Computed values

amorphous form of InGaZnO4, O atom (bonded to 2 Ga and 1 Zn; 2.96 Å from the defect) at interstitial H (charge -1; as a hydroxyl; nearest metals Zn at 2.4 Å, Zn at 2.5 Å, Zn at 2.6 Å, In at 2.6 Å and Ga at 2.8 Å) by HSE06 on r²SCAN geometries (remark: such values missed their lab check; a learned potential made the glass; it may ionize in a larger cell; metals trap two of the electrons, and in HSE06 such forms are almost never as stable as charge +1) -> quadrupole coupling C_Q of ¹⁷O 5.21 MHz